| Compound | Case | Functional | Remark | Result |
|---|---|---|---|---|
| OH-covered a-SiO2 with 4.1 OH nm⁻² | reaction O-H* + O-SiH2(NHtBu)* → (O)2SiH2* + tBuNH2 (later ligand exchange; following O-H* + SiH2(NHtBu)2 → O-SiH2(NHtBu)* + tBuNH2; the grafted Si is bonded to one O of the surface), 1.45 nm² surface cell | ωB97M-V//r²SCAN+rVV10 | not checked against measurements; one patch of a glass that a learned potential made | ΔE_rxn (separated products, best site found) 0.28 eV |
| decomposition of adsorbed CH3CO to adsorbed CH3 and adsorbed CO on the Mo(111) surface | - | optB88-vdW//rev-vdW-DF2 | not checked against measurements | reaction energy relative to isolated adsorbed species, without coadsorbate interactions -0.30 eV |
| loss of one F atom from adsorbed SiH2F to the surface, forming SiH2* and F*, on Si-terminated TiSi2 (C54) (111) | - | optB88-vdW//rev-vdW-DF2 | not checked against measurements | reaction energy relative to isolated adsorbed species, without coadsorbate interactions 0.08 eV |
| AlN(0001), with NH2 on three in four of the top Al atoms and NH3 on the rest, carrying the product of N-H* + RuO4 → N-RuO3(OH)* | reaction RuO3(OH)* + H2 → (RuO3(OH)·H2)* (with its H-H bond parted), 1.00 nm² supercell | HSE06-D3(BJ)//r²SCAN+rVV10 | not checked against measurements; a structure isn't fully relaxed; the polar slab has an unscreened field; the reference surface relaxed to a lower form; the surface rearranged as it relaxed | reaction energy from the separated reactants to the adsorbed products, with the surface annealed -3.42 eV |
| otherwise clean Si(001)-(2×1) with one P substituent in the nearest equivalent top site unbonded to the site | reaction PH2* → PH* + H* (decomposition of an adsorbed fragment; the group's H moves to a surface Si atom that is two bonds from its site, and its P atom bonds to a surface Si atom that is bonded to its site) at the two atoms of one dimer (Si-PH2 and Si-H), 2.36 nm² surface cell | RPBE//r²SCAN+rVV10 | not checked against measurements; a bare dimer is flat rather than buckled in some state | reaction energy to the product, at the best site found -0.45 eV |
| dissociation of adsorbed SiCl2F2 into adsorbed SiClF2 and an adsorbed Cl atom on Si-terminated MnP-type RhSi(011) (axes b < a < c) | - | optB88-vdW//rev-vdW-DF2 | not checked against measurements | reaction energy relative to isolated adsorbed species, without coadsorbate interactions -1.26 eV |
| reaction AlH(iPr-amd)* → Al(iPr-amd)* + H* on Cu(111) | iPr-amd: N,N'-diisopropylacetamidinate | optB88-vdW//rev-vdW-DF2 | this method puts whole depositions too far uphill | reaction energy relative to isolated adsorbed species, without coadsorbate interactions -0.03 eV |
| the reaction Si2* → 2 Si* on Ru/Si-terminated CsCl-type RuSi(110) | - | RPBE//rev-vdW-DF2 | not checked against measurements | reaction energy relative to isolated adsorbed species, without coadsorbate interactions 0.37 eV |
| dissociation step *CCHCHC(C)C → *CCHCHCC + *C on the (0001) facet of Ru | - | optB88-vdW//rev-vdW-DF2 | not checked against measurements | reaction energy relative to isolated adsorbed species, without coadsorbate interactions -0.24 eV |
| dissociation of adsorbed BN(CH3)2 into adsorbed N(CH3)2 and B on W(110) | - | RPBE//rev-vdW-DF2 | not checked against measurements | reaction energy relative to isolated adsorbed species, without coadsorbate interactions 0.60 eV |
| the reaction Al(CH3)3* + RhCl(CO)2* → Al(CH3)3Cl* + Rh(CO)2* on Rh(211) | - | RPBE//rev-vdW-DF2 | this method puts whole depositions too far uphill; a pose with a barely broken bond is lower | reaction energy relative to isolated adsorbed species, without coadsorbate interactions 0.17 eV |
| surface reaction PH3_ads → PH2_ads + H_ads on CoAl(110), Al/Co termination | - | RPBE//rev-vdW-DF2 | not checked against measurements | reaction energy relative to isolated adsorbed species, without coadsorbate interactions -0.97 eV |
| surface reaction CH4_ads → CH3_ads + H_ads on IrAl(110), Al/Ir termination | - | r²SCAN+rVV10//rev-vdW-DF2 | not checked against measurements | reaction energy relative to isolated adsorbed species, without coadsorbate interactions -0.18 eV |
| loss of chlorine from SiCl3N(C(CH3)(NCH3))(CH3)* to form SiCl2N(C(CH3)(NCH3))(CH3)* and Cl* on the Si-terminated (111) facet of NiSi2 | - | optB88-vdW//rev-vdW-DF2 | not checked against measurements; a lower, chelated state may have been missed | reaction energy relative to isolated adsorbed species, without coadsorbate interactions -1.22 eV |
| bare TiN(100) | reaction [C4H7O]* + Mo(PhEt)2 → [C4H7O]Mo(PhEt)* + PhEt (Mo(PhEt)2 = bis(ethylbenzene)molybdenum) at a full inhibitor layer of butanal (bound by butanal → C4H7O* + ½ H2; 5.6 per nm²), 1.78 nm² cell | rev-vdW-DF2//r²SCAN+rVV10 | not checked against measurements; the separated products may be too high | overall energy change of reaction from isolated reactants to isolated products 1.90 eV |
| the reaction AlH3Cl* + TaCl4* → TaHCl4* + AlH2Cl* on Al-terminated Al3Ta(110) | - | RPBE//rev-vdW-DF2 | this method puts whole depositions too far uphill; the program warned about an electronic state | reaction energy relative to isolated adsorbed species, without coadsorbate interactions 0.05 eV |
| otherwise H-passivated 4H-SiC(000-1) surface with bilayer-high steps | reaction C2H5* → H* + C2H4(g) (β-hydride elimination; the group's β H atom goes to the Si atom that bore the alkyl) at two neighbouring atoms of a step's edge (Si-C2H5 and Si-H), 2.62 nm² surface cell | RPBE//r²SCAN+rVV10 | not checked against measurements | reaction energy to the separated products 0.50 eV; ΔE_rxn (adsorbed products, before desorption) 0.55 eV; ΔE_des of the gaseous product -0.05 eV |
| (2×1) Si(100) with one chlorine atom chemisorbed on each atom of the surface dimers | etch step (*Si)2(*SiCl)Si• + CF3I(g) → (*Si)2(*SiCl)SiI + CF3(g) (the dangling bond taking I from CF3I), 1.18 nm² surface cell | HSE06-D3(BJ)//r²SCAN+rVV10 with a ωB97M-V cluster correction | not checked against measurements | relative energy of the separated products (separated reactants = 0) -0.63 eV; E(adsorbed products) − E(separated reactants) -0.73 eV; E_des of the gaseous product 0.10 eV |
| CH3CH(CH3)CH3(ads) → CH3CH(CH2)CH3(ads) + H(ads) on Al-terminated θ-phase CuAl2(001) | - | RPBE//rev-vdW-DF2 | not checked against measurements | reaction energy relative to isolated adsorbed species, without coadsorbate interactions 0.44 eV |
| surface reaction CH3CHNCH3_ads → CH3CNCH3_ads + H_ads on Al3Sc(111), Al/Sc termination | - | rev-vdW-DF2 | not checked against measurements | reaction energy relative to isolated adsorbed species, without coadsorbate interactions -0.04 eV |
| the reaction Mo(C6H6)* → Mo* + C6H6* on Si-terminated hexagonal MoSi2(10-11) | - | r²SCAN+rVV10//rev-vdW-DF2 | this method puts whole depositions too far uphill | reaction energy relative to isolated adsorbed species, without coadsorbate interactions 2.29 eV |
| amorphous HfO2 film surface with an areal OH density of 6.7/nm² | reaction Hf(NMe2)4 → HfC8H24N4(H)* (in which the surface's O-H bond parts, with what it took from the surface in brackets; Hf(NMe2)4 = tetrakis(dimethylamido)hafnium) at a full inhibitor layer of chlorotrimethylsilane (bound by SiMe3Cl + H* → SiC3H9* + HCl; 2.5 per nm²), 1.19 nm² supercell | HSE06-D3(BJ)//r²SCAN+rVV10 | not checked against measurements; a product has no bond to the surface, and might desorb; one patch of a glass that a learned potential made | energy change of reaction from isolated reactants to adsorbed products -0.76 eV |
| NH2/NH-terminated amorphous Si3N4 (4.3 NH2/nm², 4.3 NH/nm²) | reaction N-H* + Ru(acac)3 → N-Ru(acac)2* + Hacac (Ru(acac)3 = tris(acetylacetonato)ruthenium) at a full inhibitor layer of acetic acid (bound by AcOH + NH2* → C2H3O2* + NH3; 4.3 per nm²), less one molecule per cell,, 1.16 nm² supercell | rev-vdW-DF2//r²SCAN+rVV10 | not checked against measurements; its edge-sharing tetrahedra may be unusually reactive; one patch of a glass that a learned potential made; the slab has a lower form | overall energy change of reaction from isolated reactants to isolated products 0.86 eV |
| amorphous Si2N2O surface model with NH2, OH and NH groups at respective areal densities of 1.7, 3.4 and 3.4 nm⁻² | reaction O-H* + SiH4 → O-SiH3* + H2, 1.18 nm² supercell | optB88-vdW//r²SCAN+rVV10 | not checked against measurements; its edge-sharing tetrahedra may be unusually reactive; one patch of a glass that a learned potential made; the gaseous product is hardly bound there; the slab has a lower form | energy change of reaction from isolated reactants to adsorbed products -1.00 eV |
| model native oxide of Mo: a-MoO3, 4.1 OH nm⁻² | reaction C6H6N* + H* → aniline at a full inhibitor layer of aniline (bound by aniline + OH* → C6H6N* + H2O; 2.7 per nm²), 1.46 nm² supercell | HSE06-D3(BJ)//r²SCAN+rVV10 | r2SCAN+rVV10 missed its lab check on layers' densities and losses; a structure isn't fully relaxed; one patch of a glass that a learned potential made | reaction energy to the separated products 0.50 eV |
| OSG network (SiCOH) of composition Si32C16O48H32 whose bridging units are 25% CH2 | reaction Si-C + H2 → Si-H + H-C of one molecule with one Si-C bond, lowest of all such bonds tested | r²SCAN on r²SCAN+rVV10 geometries | the same calculation in r2SCAN+rVV10 missed its lab check on reaction energies; the glass is a bond-switching model | E(product) − E(empty glass) − E(free molecule) -0.08 eV |
| reaction Ni(Cp)* → Ni* + (Cp)* on Al/Ni-terminated NiAl(110) | - | optB88-vdW//rev-vdW-DF2 | this method puts whole depositions too far uphill | reaction energy relative to isolated adsorbed species, without coadsorbate interactions 1.47 eV |
| bare Pt(111) surface | reaction MoF6 → MoF5* + F*, 1.07 nm² supercell | rev-vdW-DF2//r²SCAN+rVV10 | not checked against measurements; its electronic state is in doubt | energy change of reaction from isolated reactants to adsorbed products 0.51 eV |
| AlHF2(ads) → AlHF(ads) + F(ads) on Al-terminated Al3Ti(110) | - | r²SCAN+rVV10//rev-vdW-DF2 | this method puts whole depositions too far uphill | reaction energy relative to isolated adsorbed species, without coadsorbate interactions 0.52 eV |
| BHOC(CF3)(CHC(CF3)(O))* → hfac* + BH* on Ir(211) | hfac: hexafluoroacetylacetonate | optB88-vdW//rev-vdW-DF2 | not checked against measurements | reaction energy relative to isolated adsorbed species, without coadsorbate interactions -0.17 eV |
| H elimination from cyclo[CH2CH2CHCHCH]* to give CpH* and H* over Si-terminated Mo3Si(110) | - | r²SCAN+rVV10//rev-vdW-DF2 | not checked against measurements | reaction energy relative to isolated adsorbed species, without coadsorbate interactions 0.28 eV |
| reaction CO* → C* + O* on Si-terminated CoSi2(111) | - | r²SCAN+rVV10//rev-vdW-DF2 | not checked against measurements; the surface itself rearranges | reaction energy relative to isolated adsorbed species, without coadsorbate interactions 1.55 eV |